DFT results

[rev-vdW-DF2//r2SCAN+rVV10] rearranged form of bare C54-TiSi2(001), after adsorbing 7.7 Cl per nm², 1.57 nm² supercell (remark: a rebuilt layer, which a real surface needn't reach): work function = 5.61 eV, change in work function from the unmodified surface = 1.02 eV